Simulation summary

## reaction Ru(Me-amd)2(CO)2* → Ru(Me-amd)(CO)2* + Me-amd* on Ru(0001) precovered with 5.0 CH3 per nm², 1.59 nm² cell, Me-amd: N,N'-dimethylacetamidinate
r2SCAN+rVV10//rev-vdW-DF2 results
remark: the same calculation in rev-vdW-DF2 missed its lab check on clean surfaces' barriers; DFT didn't follow the whole path
activation energy from the adsorbed reactant: 0.56 eV